* clean monoclinic HfO₂(001) surface, surface Hf atom (bonded to 6 O and H; 1.0 Å below the adsorbate-free surface's top heavy atom) beside reacted SiH4 (split into SiH3 (on Hf and O) and H (on Hf)), coverage 0.95 per nm²: r²SCAN ΔSCF on r²SCAN+rVV10 geometries (remark: its lab check passed, but had no case like this; the surface is metastable, as it has a lower form; other products may be lower; less sure for a transition metal in a compound) XPS chemical shift of Hf 4f7/2 from the substrate component -0.21 eV, Hf 4f7/2 BE shift from the substrate line (initial-state part only) -0.30 eV, final-state contribution to the Hf 4f7/2 core-level shift relative to the substrate peak 0.09 eV